Calculated properties

formula & symmetry & case & functional & work of adhesion to the (001) face of MgO calculated with the r²SCAN meta-GGA [J/m^2] & W_ad/W_coh on MgO(001) (r2SCAN) \\
\hline
Ti₂Co & I4/mcm, tetragonal & partner: MgO(001) & DFT-r2SCAN & 1.46 & 0.30 \\